Calculated properties

AuCo₂S₄ [I4₁/amd, #141] | LDA | average DOS within approximately ±0.4 eV of the Fermi level 0.491 states/eV per atom
AgLuTe₂ [P4̄2₁m, #113], (101) slab, 7.7 Å slab | HSE06 | valence band maximum below the vacuum level 5.75 eV
VY₂PO₈ [I4̄m2, #119], sulfur substituting for oxygen (next to 1 P), substituted fraction x = 1/24 | DD-r2SCANH | calculated largest gap near E_F 4.882 eV | calculated HOMO-LUMO gap 4.882 eV
Na2PdSe2 [Cmc21] | r²SCAN | unit cell dimension a 3.711 Å | b 10.71 Å | unit-cell edge length c 11.32 Å
Cu₅PtSc₆ [Cmmm, #65], (010) slab, 20.5 Å slab | WC | calculated band gap E_g 0.00 eV
AlRhHf [Pnma, #62], (001) slab, 11.2 Å slab | rev-vdW-DF2 (remark: doubtful: it includes the strain energy of another functional's geometry) | E_surf 2.12 J/m²
W₃NbSSe₇ [Pm, #6], neutral tungsten vacancy (site 1 of 3), 24-atom supercell | GFN1-xTB (tight binding) (remark: doubtful: the cell, or its vacuum, may be too small for this result) | average DOS within approximately ±0.4 eV of the Fermi level 0.333 states/eV per atom
Sn₂La₂O₇ [Fd3̄m, #227], titanium substituting for lanthanum, substituted fraction x = 1/8 | HSE06 (remark: doubtful: it includes the strain energy of another functional's geometry) | substitution energy 2.25 eV
VMgF₆ [R3̄, #148], neutral magnesium vacancy, pure-element reservoirs, 32-atom supercell | optB88-vdW (remark: doubtful: it includes the strain energy of another functional's geometry) | energy of formation 6.87 eV
ordered In₀.₆Ga₀.₄P₀.₈Sb₀.₂ [P1, #1], neutral interstitial gallium, 40-atom supercell | HSE06 | calculated largest gap near E_F 1.030 eV | calculated HOMO-LUMO gap 0.000 eV
Os₂SrO₆ [P3̄1m, #162] | HSEsol | volume 13.7 Å^3/atom
pyrite-type PdN₂, cobalt substituting for palladium, substituted fraction x = 1/16 | r²SCAN | unit cell dimension a 4.952 Å | average bond length at the dopant site (6 nearest neighbors) 2.046 Å | atomic volume change ΔΩ/Ω_0 -3.835 %
SnNi₆Te₂ [I4mm, #107], (100) slab, 5.6 Å slab | MACE-MPA-0 (machine-learned potential) | E_surf 1.15 J/m²
ordered Cd₀.₅Zn₀.₅S [P4̄m2, #115], (100) slab, 17.7 Å slab | HSE06 | calculated band gap E_g 2.68 eV
Au₃NiAs₈ [R3̄, #148], neutral gold vacancy, pure-element reservoirs, 24-atom supercell | optB88-vdW (remark: doubtful: it includes the strain energy of another functional's geometry) | energy of formation 1.06 eV
Zn₂AgSc [F4̄3m, #216], (110) slab, 4.5 Å slab | r2SCAN+SOC (remark: doubtful: it includes the strain energy of another functional's geometry) | E_surf 1.15 J/m²